DFT results

PbAg2BeS4 [I-42m]
functional: PBEsol
frequency of the lowest Γ-point optical mode (negative values denote imaginary frequencies): 45.05 1/cm

AgBaNaGeS4 [I-4]
functional: PET-OMat-S (machine-learned potential)
frequency of the lowest Γ-point optical mode (negative values denote imaginary frequencies): 25.02 1/cm